| Formula | Symmetry | Case | Functional | Remark | Result |
|---|---|---|---|---|---|
| zinc-blende Si0.5Ge0.5 | - | Cd_Si defect, an ordered alloy, charge 0, spin 1, about C3v symmetry, nucleus: Si with 4 Ge at 2.40 Å, 5.96 Å from the atom with the most spin, mean of 6 alike | DD-PBE0 on HSE06 geometries | the ground state is unsure; probably depends on the cell's size | Voronoi spin population of the atom 0.017 electrons |
| bare MgO(100) surface | - | C atom (bonded to 2 H, N and C; one of 4 alike) of intact adsorbed SiH2(NEt2)2, adsorption density 0.57 nm⁻² | HSE06 ΔSCF on r2SCAN+rVV10 geometries | its lab check passed, but had no case like this | C 1s binding energy (referenced to the vacuum level of the adsorbate-free surface, calibrated to one measured line) 289.95 eV |
| amorphous gallium-zinc oxide (5:1 Ga:Zn) | - | Ga atom (bonded to 5 O; 3.34 Å from the defect) at interstitial H (charge +1; as a hydroxyl; nearest metals Ga at 2.4 Å, Ga at 2.5 Å, Ga at 2.9 Å, Ga at 3.0 Å and Ga at 3.0 Å) | DFT (r2SCAN) | not checked against measurements; a learned potential made the glass; without the cell's charged background, about 0.2 eV higher per unit of positive charge; with the core hole its sign may differ | initial-state Ga 1s core-level binding energy shift relative to the Ga average in the defect-free film -0.14 eV; initial-state ΔBE(Ga 1s) vs. the same atom without the defect 0.24 eV |
| clean Mo(110) surface | - | band of the bend of CH bonded to two C and two Mo (mixed with the C-C stretch of CH bonded to two C and two Mo; the 6th highest in wavenumber of 7 such; 4 modes per cell) at the reacting site before the step C5H5* + H* → CpH (earlier: CpH dissociates at a bond to H), 1.1 nm² surface cell | r2SCAN+rVV10 | not checked against measurements | IR band intensity per simulation cell (electric field along the surface normal) 1.7 km/mol |
| Al0.25Ga0.75N grown pseudomorphically on GaN(0001) | - | Al atom (bonded to 3 N at 1.81 Å; 2.4 Å from the defect's centre; 6.0 Å into the Al0.25Ga0.75N from the interface at the N face (000-1) of GaN) at an N vacancy (charge +3; 6.1 Å into the Al0.25Ga0.75N from the interface at the Ga face (0001) of GaN) in a stack | r2SCAN ΔSCF on HSE06 geometries | atoms' shifts narrowly missed their lab check; one small model of the interface; the alloy is an ordered stand-in; a final state kept from drawing electrons into an empty level; the frozen core made Al's shifts 12% off in test molecules | Al 2p core-level shift relative to the same atom in the defect-free structure 1.69 eV |
| AlN | - | Sc_Al–Ca_Al center, charge 0, spin 1/2, about C1 symmetry, nucleus: Sc with 5 N at 2.01 to 2.88 Å, part of the defect, 4.0 Å from the atom with the most spin | r2SCAN on HSE06 geometries | - | Voronoi spin population of the atom 0.001 electrons |
| 3C-SiC | - | B_Si–B_Si center, 3C polytype, charge 0, Cs symmetry, atom: the defect's B with the longer distance to its nearest C, with 3 C as neighbours | DFT (r2SCAN) | - | highest single-atom vibrational wavenumber with all other atoms frozen 745 cm^-1; single-atom vibrational frequency along the axis of intermediate stiffness with all other atoms frozen 741 cm^-1; lowest vibrational wavenumber from the single-atom partial Hessian (all other atoms frozen) 586 cm^-1 |
| gaseous SnH2(NH2) | - | name: amidodihydridotin | binary-encounter-Bethe (BEB) theory on G0W0 levels//ωB97X-D3(BJ) | this method missed its lab check | maximum total EI cross section 8.21 Å² |
| h-BN | #194 | Si_B defect, spin state with total moment 0 μB for defect charge +1 and 1 μB for defect charge 0 | DFT (r2SCAN) | such values missed their lab check | structural relaxation energy of the q = +1 state from the atomic positions of the q = 0 state 1.79 eV |
| amorphous In-Ga-Zn-O (In:Ga:Zn = 3:2:1) | - | In atom (bonded to 6 O; 3.33 Å from the defect) at an O vacancy with one H 3.5 Å away (charge -1; as H on metal; the missing O was bonded to 1 Ga and 3 Zn; the metals nearest to the vacant site are Zn at 1.5 Å, Ga at 1.7 Å, Zn at 2.0 Å, In at 3.3 Å and Ga at 3.5 Å) | LAK on r2SCAN geometries | such values missed their lab check, which had only other elements; a learned potential made the glass; metals trap two of the electrons, and in HSE06 such forms are almost never as stable as charge +1 | C_Q(¹¹⁵In) 206 MHz |
| bare RuO2(110) surface | - | ordered monolayer of the carboxylic acid C13H26O2 (R-COOH → RCOO* + H*, R = dodecyl, H* on a surface anion) | BEEF-vdW on rev-vdW-DF2 geometries | this kind of calculation missed its lab check; r2SCAN+rVV10's magnetism here may be an artefact; at one density or more, not every molecule is bonded to the surface; at one density or more, protons moved, so the layer isn't quite the equation's product; at one density or more, without spin, though the layer may be magnetic | molecular areal density of lowest energy per molecule (candidates 2.55, 3.4 and 5.1) 2.55 molecules/nm² |
| clean β-Ga2O3(010) surface | - | surface Ga atom (bonded to 3 O, and to N of the adsorbate; 0.3 Å below the adsorbate-free surface's top heavy atom) beside reacted SiH(NMe2)3 (split into C4H12N2Si (on Ga and O), H (on Ga) and C2H6N (on Ga)), adsorption density 0.73 nm⁻² | PBEsol ΔSCF on r2SCAN+rVV10 geometries | its lab check passed, but had no case like this; the surface is metastable, as it has a lower form; other products may be lower | E_B(Ga 2p3/2) − E_B(substrate Ga 2p3/2) 0.11 eV |
| NbSi2 | #180 | migration of the vanadium interstitial | DFT (r2SCAN) | - | Q_Bader(V), lowest-energy state 0.16 e; local magnetic moment on V in the most stable configuration 0 μB; defect relaxation volume in the ground state 19.5 Å^3; nearest vanadium-silicon separation in the lowest-energy state 2.19 Å; nearest vanadium-niobium separation in the lowest-energy state 2.55 Å |
| In_Hf point defect close to the interface of amorphous HfO2 on amorphous InGa3Zn2O8 | - | a-HfO2 side, 1.8 Å from interface 1, site with 6 O nearest neighbors | hybrid DFT (HSE06) | one site in one model; a metastable level; involves a charge at which the stack's own anions bond to each other; this method missed its lab check | (+1/0) charge transition level above the a-InGa3Zn2O8 VBM 2.12 eV; (+1/0) charge transition level below the CBM of amorphous InGa3Zn2O8 0.74 eV; (+1/0) charge transition level above the a-HfO2 VBM 1.58 eV; (+1/0) charge transition level below the CBM of amorphous HfO2 3.98 eV |
| hydroxylated monoclinic HfO2(-111), with 2.3 terminal OH and 2.3 bridging OH per nm² | - | band of the O-H stretch of OH bonded to two Hf (2 modes per cell) at the reacting site before the step O-H* + RuCp2 → O-Ru(C5H5)* + CpH, 1.3 nm² cell | rev-vdW-DF2 | - | mean length of the bonds involved in the stretch 0.975 Å |
| gaseous Fe(CO)4(PF3) | - | name: tetracarbonyl(trifluorophosphine)iron | PBE0-D3(BJ)//ωB97X-D3(BJ) | not checked against measurements; the double hybrid and the other functionals disagree; the ion is at best metastable | EA_ad 0.96 eV; first VDE of the corresponding monoanion 2.32 eV |
| In2O3 (space group Ia-3) with 6.25% of the In atoms replaced by Bi (1.9×10²¹ cm⁻³) | - | r2SCAN cell dimensions of the dopant-free crystal, periodic neutral dopants on 6-coordinate sites with O ligands, local point group -3, spin-orbit effects excluded | LAK on r2SCAN geometries | not checked against measurements; another form is close in energy, and other methods may prefer it | conduction band velocity renormalization v/v_undoped at the nominal Fermi level for one electron per dopant (corrected for Brillouin-zone folding) 0.86; spectral weight of the unfolded conduction band at the level corresponding to one electron per dopant 80 %; bismuth admixture in the conduction band at the level reached if each dopant gave one electron 4.0 %; projection of the pristine host conduction band onto the atom the dopant replaces, at the Fermi energy assuming one electron per dopant 3.5 % |
| amorphous In-Ga-Zn oxide (In:Ga:Zn = 5:1:6) | - | O atom (bonded to 3 In and 1 Zn; 3.69 Å from the defect) at two interstitial H from a split H2 (charge 0; as one H on metal and a hydroxyl; the metals nearest to either H are Zn at 1.7 Å, Zn at 1.8 Å, In at 2.7 Å, Zn at 2.7 Å and Zn at 2.7 Å) | DFT (r2SCAN) | not checked against measurements; a learned potential made the glass; with the core hole its sign may differ | initial-state O 1s core-level binding energy shift relative to the O average in the defect-free film 0.30 eV; initial-state ΔBE(O 1s) vs. the same atom without the defect 0.05 eV |
| amorphous indium-zinc oxide (2:1 In:Zn) | - | 24 Zn atoms, quenched structure 5, no defects | DFT (r2SCAN) | not checked against measurements; a learned potential made the glass | site-averaged Zn 1s binding energy shift ΔE_B neglecting final-state effects for the 17 atoms with a first coordination shell of 4 O, relative to the overall Zn average 0.03 eV; site-averaged Zn 1s binding energy shift ΔE_B neglecting final-state effects for the 7 atoms with a first coordination shell of 5 O, relative to the overall Zn average -0.08 eV |
| amorphous In-Ga-Zn-O (In:Ga:Zn = 2:1:1) | - | defectless | LAK on r2SCAN geometries | such values missed their lab check; a learned potential made the glass | mean absolute C_Q(¹⁷O), avg. of 8 quenched samples 3.27 MHz; average magnitude of the ¹⁷O quadrupole coupling constant C_Q, lowest of 8 melt-quenched structures 2.99 MHz; mean absolute ¹⁷O quadrupolar coupling constant C_Q (maximum of 8 quenched samples) 3.53 MHz; 1σ dispersion of the mean absolute C_Q(¹⁷O) over 8 quenched samples 0.19 MHz; average absolute ⁶⁷Zn quadrupole coupling constant C_Q over 8 quenched models 23.0 MHz; mean size of the quadrupole coupling C_Q of ⁶⁷Zn, lowest of 8 quenched samples 20.3 MHz |
| hydrogen transfer from cyclo[CH2CH2CH2CH2CH]* to the Al-terminated D0_23-ZrAl3(110) surface, giving cyclo[CH2CH2CH2CHCH]* + H* | - | - | harmonic transition-state theory on r2SCAN+rVV10//rev-vdW-DF2 | the same calculation in rev-vdW-DF2 missed its lab check on barriers | log10 of the forward rate constant in s⁻¹ at 200 °C 3.6; log10 of the forward rate constant in s⁻¹ at 300 °C 5.2; log10 of the forward rate constant in s⁻¹ at 400 °C 6.3; log10 of the site-normalized backward rate constant in s⁻¹ at unit coverages, 300 °C 5.0 |
| decomposition of surface-bound IrCl3 to surface-bound IrCl2 and Cl on Si-terminated IrSi(011) (b < a < c) bearing an I precoverage of 8.3 per nm² | - | supercell area of 1.57 nm² | harmonic transition-state theory on RPBE//rev-vdW-DF2 | the layer rearranges into a higher form than its reference, and a lower one may exist; it may split as it lands; only an estimate, as no saddle converged; may be too fast, as any rise to the separated fragments isn't counted | log10 of the forward rate constant in s⁻¹ at 200 °C 9.2; log10 of the forward rate constant in s⁻¹ at 300 °C 9.8; log10 of the forward rate constant in s⁻¹ at 400 °C 10.2 |
| W2C | #162 | migration of the O interstitial, fast-diffusion direction, parallel to the (001) plane | RPBE + harmonic transition-state theory on rescaled r2SCAN geometries and vibrations | not checked against measurements; most of the impurity would be trapped at vacancies, so a measured diffusivity would be lower | common logarithm of the diffusion constant in m² s⁻¹ at 100 °C -18.3; common logarithm of the diffusion constant in m² s⁻¹ at 400 °C -13.2; common logarithm of the diffusion constant in m² s⁻¹ at 800 °C -10.8; diffusion E_a (local Arrhenius slope, 400 °C) 0.86 eV; log10 D_0 (D_0 in m²/s, T = 400 °C) -6.7 |
| WSe2 | - | recoiling Se atom, 2H polytype, bonded to 3 W, 168-atom cell at 0 K, at r2SCAN+rVV10's lattice, kicked about 3° off [11-20], 47° from pointing at a bonded neighbour, on a line that passes 0.2 Å from the Se atom 3.3 Å ahead, one trajectory after a recoil of 29.7 eV | DFT (r2SCAN) | not checked against measurements | stored defect energy after relaxation 6.82 eV |